Simulation summary

## Sr2CaPtO6 (P21/c)
r2SCAN results
B_0: 123 GPa

## Ta₆C₃N (R3)
r2SCAN results
B_0: 302 GPa

## Ag₃FeF₈ (P1)
r²SCAN+U results
B_0: 34 GPa

## NdCoGa (Pnma)
r2SCAN results
B_0: 71 GPa

## SrTb2O4 (Pnma)
r2SCAN results
B_0: 117 GPa

## ordered Sr₀.₅Ca₀.₅AuZn (P-3m1)
r2SCAN results
B_0: 55 GPa

## RuC3O3Br2 (C2/m)
r²SCAN+rVV10 results
B_0: 13 GPa

## Ca4Ga3Si (Pmm2)
r2SCAN results
B_0: 44 GPa

## Ti₃Si (Cmcm)
r2SCAN results
B_0: 138 GPa

## Y₂FeRu₃ (R-3m)
r2SCAN results
B_0: 152 GPa

## TiCuAu₄ (Pmmm)
r2SCAN results
B_0: 153 GPa

## Pd₂Si (R-3m)
r2SCAN results
B_0: 161 GPa